First-principles data

We ran r2SCAN meta-GGA on Ga4BAs3Sb2 (Cm) and found that its electron effective mass m* is 0.21 m0.

We ran DFT (PBEsol) on CsSrInCl6 (P312) and found that its electron effective mass m* is 0.80 m0.

We ran r²SCAN+D3(BJ) on Ag2AsOF5 (Imm2) and found that its electron effective mass m* is 0.54 m0.

When Be2SnGeAs4 (I-4) is calculated with GLLB-SC (remark: doubtful), the electron effective mass m* is 0.33 m0.

We ran HISS+SOC on Ga4PAsSb2 (P-4m2) (remark: doubtful) and found that its electron effective mass m* is 0.10 m0.

We ran HISS on SrCaZnBi2 (Cmc21) and found that its electron effective mass m* is 0.07 m0.

We ran r²SCAN+D3(BJ) on ordered Zr0.5Ti0.5Br4 (P2) (remark: doubtful) and found that its electron effective mass m* is 4.20 m0.

We ran LAK on PbCd3Se2S2 (C2) and found that its electron effective mass m* is 0.60 m0.

When KNaNb2O6 (sodium potassium niobate) (R3m) is calculated with BLYP, the electron effective mass m* is 0.78 m0.

When Zn2SnS4 (I-42m) is calculated with r²SCAN+D3(BJ), the electron effective mass m* is 0.28 m0.

When Ge2O3 (R-3) is calculated with r²SCAN+rVV10, the electron effective mass m* is 1.12 m0.

We ran TASK on RbNaTe (P4/nmm) and found that its electron effective mass m* is 0.31 m0.

We ran r2SCAN meta-GGA on BaHfS3 (barium hafnium sulfide) (Cmmm) (remark: doubtful) and found that its electron effective mass m* is 0.31 m0.

When YInGe2O7 (C2) is calculated with MS1, the electron effective mass m* is 0.35 m0.

We ran r²SCAN+D3(BJ)-ATM on Ti2SiGeO8 (I-4m2) and found that its electron effective mass m* is 3.60 m0.

We ran DFT-LDA on MgCd4Te2S3 (Cm) and found that its electron effective mass m* is 0.09 m0.

When Cu2ZnTiS4 (I-42m) is calculated with r2SCAN meta-GGA, the electron effective mass m* is 1.14 m0.

When Hf2GeSiO8 (C2/m) is calculated with DFT (PBEsol), the electron effective mass m* is 0.40 m0.

When AgInSiSe4 (I-4) is calculated with DFT (PBEsol), the electron effective mass m* is 0.14 m0.

When Al4N3P (Cm) is calculated with AM05, the electron effective mass m* is 0.27 m0.

We ran r²SCAN+D3(BJ) on InGaSSe2 (R3m) and found that its electron effective mass m* is 0.15 m0.

When NaAsSe2 (R-3m) is calculated with vdW-DF-cx, the electron effective mass m* is 0.14 m0.

We ran MS2 on Cs3Rb3Au2Br4 (C2/m) (remark: doubtful) and found that its electron effective mass m* is 0.72 m0.

We ran r2SCAN meta-GGA on Cu2CdSiS2Te2 (Fmm2) (remark: doubtful) and found that its electron effective mass m* is 0.19 m0.

When KBeP (P-6m2) is calculated with DFT (PBEsol), the electron effective mass m* is 0.50 m0.

We ran r2SCAN meta-GGA on Mg2TaN3 (C2/c) and found that its electron effective mass m* is 0.61 m0.

We ran DFT-LDA on In3BP4 (Pmm2) (remark: doubtful: the gap is so narrow that the bands may be inverted) and found that its electron effective mass m* is 0.30 m0.

When Cs3KAu2P2 (Pm) is calculated with r2SCAN meta-GGA, the electron effective mass m* is 0.43 m0.

We ran DFT (PBEsol) on Rb4HCl3 (Cmmm) and found that its electron effective mass m* is 0.92 m0.

We ran GLLB-SC on InAl2As3 (Imm2) and found that its electron effective mass m* is 0.10 m0.

When BeHgGeS4 (I-4) is calculated with r2SCAN meta-GGA, the electron effective mass m* is 0.21 m0.

We ran GAM on Be2CdZnSe4 (P3m1) and found that its electron effective mass m* is 0.15 m0.